hybrid DFT (HSE06) run on Zr8In2C3N3 in P-3m1, No. 164, V_In⁰, 48-atom cell finished: DOS within ~0.4 eV of EF = 0.281 states/eV per atom
DFT (r2SCAN) run on Ti2Hf2MoC5 in R-3m, No. 166, Sc_Hf, 1 in 8 finished: lattice parameter along the a axis = 3.148 angstrom, lattice parameter c = 38.67 angstrom, ⟨d⟩ from the doped site to its 6 NNs = 2.284 angstrom, relative change in volume per atom = -0.172 %
hybrid DFT (HSE06) run on ZrAuGe2 in P4/mmm, No. 123, Pd_Au, 1 in 8 finished: ΔE_sub = -1.06 eV
r2SCAN+rVV10 run on Zr3RhPd2Al3 in P-62m, (10-10) surface, 12.4 Å film finished: DOS within ~0.2 eV of EF = 0.670 states/eV per atom
DFT-PBEsol run on PtOF2, Cl substituting for F (2-fold site) in a sheet, 1 in 16 (remark: doubtful: the cell isn't fully relaxed) finished: EA = 7.67 eV
DFT (r2SCAN) run on Sr2SbBr(101) surface in I41/amd, No. 141, 11.6 Å film finished: E_vac − E_VBM = 3.06 eV
rev-vdW-DF2 run on LaPdIn2, (001) film, about 11 Å thick, with Sn for the outermost In finished: electron work function = 4.18 eV
PBEsol+SOC run on CrCl3, 2D sheet finished: highest spin moment of any atom = 2.836 Bohr magnetons, max. abs. orbital moment on a single atom = 0.020 Bohr magnetons
hybrid DFT (HSE06) run on MgZr3N4(100) surface in I4/mmm, No. 139, 11.3 Å film finished: electron work function = 1.97 eV
r2SCAN+SOC run on PdAu3Ag5Sn3 in P3m1, No. 156, Pt_Pd, 1 in 4 finished: DOS within ~0.4 eV of EF = 0.327 states/eV per atom
DFT (r2SCAN) run on Hf3ZrC2Sn2 in P3m1 finished: lattice parameter along the a axis = 3.344 angstrom, lattice parameter c = 14.46 angstrom
hybrid DFT (HSE06) run on Rh3NiB2 in C2/m, neutral Ni vacancy, 36-atom cell, from the pure elements (remark: doubtful: it includes the strain energy of another functional's geometry) finished: E_f = 0.84 eV
DFT (LDA) run on Sn6GeSi5 in Pm, No. 6, Sb_Si (site 3 of 5), 1 in 10 finished: DOS within ~0.4 eV of EF = 0.163 states/eV per atom
DFT (LDA) run on MoTe2 in P-6m2, No. 187, 2D sheet, 3 layers finished: cleaving energy = 0.18 J/m2
hybrid DFT (HSE06) run on InBi in P4/nmm, Sc substituting for In, 1 in 16 finished: DOS within ~0.4 eV of EF = 0.293 states/eV per atom
hybrid DFT (HSE06) run on chalcopyrite AgAlS2 in I-42d finished: formation energy = -0.89 eV per atom
DFT (LDA) run on Ca2IrO4 in Cmmm, neutral O vacancy (5-fold site), 28-atom cell, from the pure elements (remark: doubtful: it includes the strain energy of another functional's geometry) finished: E_f = 5.03 eV
PBEsol+DMFT run on Nb4O5 in P42/nmc, N substituting for O (site 1 of 2), 10% N finished: largest long-lived d-shell local moment in the paramagnetic state = 0.172 Bohr magnetons, largest instantaneous d-electron local moment = 1.581 Bohr magnetons
PET-OMat-S (machine-learned potential) run on YPtNi in P-62m, No. 189 (remark: without LO-TO splitting) finished: top zone-centre optical mode = 257 1/cm
DFT-PBEsol run on Y2RhSi3 in P63/mmc, No. 194, Ta_Y (next to 12 Si), 1 in 8 finished: ΔE_sub = 2.47 eV
DFT (LDA) run on CaY2O4 in Fd-3m, No. 227 finished: mean atomic volume = 15.1 Å^3/atom
HSE12s run on Zr4NbC4 in I4/m, (001) surface, 9.3 Å film finished: calculated E_gap = 0.00 eV
DFT-PBEsol run on Ru3B in Cmcm, No. 63 finished: mean atomic volume = 11.5 Å^3/atom
SCAN+rVV10 run on Ga2AlB2As5 in Cm, No. 8, Te_B (site 1 of 2), 1 in 12 (remark: doubtful: it includes the strain energy of another functional's geometry) finished: ΔE_sub = 2.29 eV